Computed values

PBEsol+SOC predicts that FeCoAl2(110) surface (Fm-3m, #225) (4.0 Å thick) has a magnetic moment of 0.65 μB per atom. PBEsol gives the (100) surface of Co3PtNi2 (C2/m) (11.4 Å film) a magnetic moment of 1.17 μB per atom. HSE06 predicts that MnTiF6(001) surface (Fm-3m, #225) (4.0 Å thick) has a magnetic moment of 0.62 μB per atom. r2SCAN+rVV10 predicts that the (010) surface of FeBi2SnO6 (P21/c) (12.0 Å film) has a magnetic moment of 0.40 μB per atom. rVV10 predicts that a sheet of MgVI4 (P2/m, #10) (2-layer stack) has a magnetic moment of 0.50 μB per atom. PBEsol predicts that WC-type VC has a magnetic moment of 0.29 μB per atom. r²SCAN gives a (10-10) film of Co3AuSn2 (with a thickness of about 11 Å, orientation given in the ordered crystal's own axes) a magnetic moment of 0.71 μB per atom. PBEsol predicts that FeCo3(11-20) surface (R-3m, #166) (4.9 Å thick) has a magnetic moment of 1.99 μB per atom. LDA gives ZrNbMn2(110) surface (P4/mmm, #123) (4.3 Å thick) a magnetic moment of 0.66 μB per atom. PBEsol gives MnNi6Ga (P4/mmm, #123) a magnetic moment of 0.60 μB per atom. r²SCAN gives K2NiO2(110) surface (I4/mmm, #139) (5.5 Å thick) a magnetic moment of 0.40 μB per atom. r²SCAN predicts that the (10-10) surface of Fe3Sn (P63/mmc) (13.9 Å film) has a magnetic moment of 1.91 μB per atom. rSCAN gives Co10CuNi (Cm, #8) a magnetic moment of 1.53 μB per atom. PBEsol gives TaMoFe4(10-10) surface (P-3m1, #164) (12.1 Å thick) (remark: doubtful) a magnetic moment of 0.64 μB per atom. v2-sregTM gives rhombohedral LaMnO3 a magnetic moment of 0.80 μB per atom. PBEsol predicts that CoNi4Ag3 (Cmmm, #65) has a magnetic moment of 0.47 μB per atom.